| Crystal | Space group | Case | Functional | Result |
|---|---|---|---|---|
| YNi2B2C | I4/mmm | +1.5% shear strain between [001] and [100] | r²SCAN | density of states within about 0.2 eV of the Fermi level 0.483 states/eV per atom; energy relative to the unstrained cell 0.492 meV/atom; shear stress 0.995 GPa |
| Sr3Mg4Y | P4/mmm | - | GGA-PBEsol | density of states within about 0.2 eV of the Fermi level 0.932 states/eV per atom; shear modulus (Hill average) 14.36 GPa; Young's modulus (Hill average) 36.08 GPa; elastic constant C11 33.83 GPa; elastic constant C12 21.63 GPa; elastic constant C13 19.61 GPa |
| Ti$_4$VIn$_3$ | I4/mmm, no. 139 | uniaxial strain ε = +1% along [100] | HSE | density of states within about 0.2 eV of the Fermi level 0.336 states/eV per atom; energy relative to the unstrained cell 0.534 meV/atom; uniaxial stress, positive in tension 0.980 GPa |
| Ti$_4$N$_3$ | I4/mmm, no. 139 | - | PBEsol+SOC | density of states within about 0.2 eV of the Fermi level 0.551 states/eV per atom |